DFT results

formula & space group & system & theory & depth of the donor charge transition level from the CBM [eV] & deepest defect transition level, from the nearer of the VBM and CBM [eV] \\
\hline
Mg2GeO4 & Fd-3m & Al on Mg's site & r2SCAN, against HSE06's band edges & 0.52 & 0.52 \\